r2SCANh predicts that Ag8Hf3Sn(PO4)8 (space group P-1) has a theoretical band gap in the presence of spin-orbit coupling of 4.03 eV, a ρ_calc of 5.20 g/cc and a formation energy with respect to competing phases of 42 meV per atom.
B3LYP predicts that Zn15SnO16 (space group Cm) has a theoretical band gap in the presence of spin-orbit coupling of 2.19 eV, a ρ_calc of 5.56 g/cc and a formation energy with respect to competing phases of 48 meV per atom.
HSEsol gives Cu16Cd7SnSi8Se24S8 (space group Cm) a theoretical band gap in the presence of spin-orbit coupling of 1.60 eV, a ρ_calc of 5.26 g/cc and a formation energy with respect to competing phases of 18 meV per atom.
DFT-HSE06 predicts that Sr16Y8Ta7SbO48 (space group I4/m) has a theoretical band gap in the presence of spin-orbit coupling of 5.43 eV.
r2SCANh predicts that ordered CuSn0.125Ge0.875ON (space group Cm) has a theoretical band gap in the presence of spin-orbit coupling of 1.82 eV, a ρ_calc of 5.29 g/cc and a formation energy with respect to competing phases of 118 meV per atom.
r2SCANh predicts that MgBe7Cd8Sn16P32 (space group P-4) has a theoretical band gap in the presence of spin-orbit coupling of 1.66 eV, a ρ_calc of 4.43 g/cc and a formation energy with respect to competing phases of 29 meV per atom.
r2SCANh gives Ag4BiIn3(SeO4)8 (space group C2/m) a theoretical band gap in the presence of spin-orbit coupling of 2.76 eV, a ρ_calc of 4.93 g/cc and a formation energy with respect to competing phases of 9 meV per atom.
r2SCANh gives ZrZn16Ge15As8P24 (space group P1) a theoretical band gap in the presence of spin-orbit coupling of 1.54 eV, a ρ_calc of 4.48 g/cc and a formation energy with respect to competing phases of 33 meV per atom.
HSEsol gives ordered RbNa2SbSe3.875S0.125 (space group Cm) a theoretical band gap in the presence of spin-orbit coupling of 2.52 eV, a ρ_calc of 3.74 g/cc and a formation energy with respect to competing phases of 0 meV per atom.
DFT-HSE06 predicts that Bi3Cu4ScW8O32 (space group P-1) has a theoretical band gap in the presence of spin-orbit coupling of 2.02 eV, a ρ_calc of 7.70 g/cc and a formation energy with respect to competing phases of 33 meV per atom.
HSE06+D3 gives GaSb15Br48 (space group Cm) a theoretical band gap in the presence of spin-orbit coupling of 3.27 eV, a ρ_calc of 4.62 g/cc and a formation energy with respect to competing phases of 13 meV per atom.
DFT-HSE06 gives Ba16YAg8Sc7O32 (space group I4/mmm) a theoretical band gap in the presence of spin-orbit coupling of 3.11 eV.
HSEsol gives ordered Mg0.2Cd4.8BeSe6 (space group C2) a theoretical band gap in the presence of spin-orbit coupling of 1.75 eV, a ρ_calc of 5.57 g/cc and a formation energy with respect to competing phases of 19 meV per atom.
r2SCANh gives PrBi7In8O24 (space group P1) (remark: 4f levels left out) a theoretical band gap in the presence of spin-orbit coupling of 3.75 eV.
r2SCANh predicts that ordered Zn2Sn0.125Si0.875O4 (space group I-4) has a theoretical band gap in the presence of spin-orbit coupling of 3.99 eV, a ρ_calc of 4.84 g/cc and a formation energy with respect to competing phases of 40 meV per atom.
r2SCANh predicts that Hf7Sn8GeO32 (space group Fmmm) has a theoretical band gap in the presence of spin-orbit coupling of 3.96 eV, a ρ_calc of 8.00 g/cc and a formation energy with respect to competing phases of 41 meV per atom.
HSEsol gives MgIn8Ga16Al6PoO48 (space group C2) a theoretical band gap in the presence of spin-orbit coupling of 3.36 eV, a ρ_calc of 5.99 g/cc and a formation energy with respect to competing phases of 64 meV per atom.
r2SCANh predicts that AgCuMg28Al2O32 (space group Cmmm) has a theoretical band gap in the presence of spin-orbit coupling of 2.23 eV, a ρ_calc of 3.94 g/cc and a formation energy with respect to competing phases of 71 meV per atom.
DFT-HSE06 gives LuAg2GaAl8S16 (space group I-4m2) a theoretical band gap in the presence of spin-orbit coupling of 2.80 eV, a ρ_calc of 3.13 g/cc and a formation energy with respect to competing phases of 72 meV per atom.
DFT-HSE06 gives Ba7PbGa32O56 (space group C2) a theoretical band gap in the presence of spin-orbit coupling of 4.25 eV.
r2SCANh predicts that TlAg7Ga8O16 (space group C2/m) has a theoretical band gap in the presence of spin-orbit coupling of 1.94 eV, a ρ_calc of 7.60 g/cc and a formation energy with respect to competing phases of 28 meV per atom.
r2SCANh predicts that LiTl7Ti8W8O40F8 (space group Cm) has a theoretical band gap in the presence of spin-orbit coupling of 4.14 eV, a ρ_calc of 6.27 g/cc and a formation energy with respect to competing phases of 37 meV per atom.
r2SCANh gives LuGa15As12P4 (space group R3m) a theoretical band gap in the presence of spin-orbit coupling of 1.72 eV, a ρ_calc of 5.18 g/cc and a formation energy with respect to competing phases of 70 meV per atom.
r2SCANh gives Be8Cd8Ge16BiP31 (space group P1) a theoretical band gap in the presence of spin-orbit coupling of 1.45 eV, a ρ_calc of 4.27 g/cc and a formation energy with respect to competing phases of 63 meV per atom.
DFT-HSE06 gives ordered ZnSe0.875S0.125 (space group F-43m) a theoretical band gap in the presence of spin-orbit coupling of 2.26 eV, a ρ_calc of 5.06 g/cc and a formation energy with respect to competing phases of 5 meV per atom.
r2SCANh predicts that Ag8Ga7BSe8S8 (space group P1) has a theoretical band gap in the presence of spin-orbit coupling of 1.96 eV, a ρ_calc of 5.24 g/cc and a formation energy with respect to competing phases of 23 meV per atom.
r2SCANh gives Ba8PbSn7O16 (space group P1) a theoretical band gap in the presence of spin-orbit coupling of 2.33 eV, a ρ_calc of 6.28 g/cc and a formation energy with respect to competing phases of 117 meV per atom.
DFT-HSE06 gives Cu2CdSiTe2Se2 (space group C2) a theoretical band gap in the presence of spin-orbit coupling of 1.24 eV.
r2SCANh gives ordered Mg0.5Hg0.4375Zn0.0625SiAs2 (space group I-4) a theoretical band gap in the presence of spin-orbit coupling of 1.62 eV, a ρ_calc of 5.01 g/cc and a formation energy with respect to competing phases of 11 meV per atom.
r2SCANh gives SrMg8Hg3Zn4S16 (space group I-4m2) a theoretical band gap in the presence of spin-orbit coupling of 2.90 eV, a ρ_calc of 3.74 g/cc and a formation energy with respect to competing phases of 65 meV per atom.
DFT-HSE06 predicts that Y3BiCu4W8O32 (space group C2) has a theoretical band gap in the presence of spin-orbit coupling of 2.14 eV, a ρ_calc of 7.45 g/cc and a formation energy with respect to competing phases of 44 meV per atom.
r2SCANh gives ordered Cd0.125Zn0.875TeO4 (space group C2) a theoretical band gap in the presence of spin-orbit coupling of 2.51 eV, a ρ_calc of 6.46 g/cc and a formation energy with respect to competing phases of 13 meV per atom.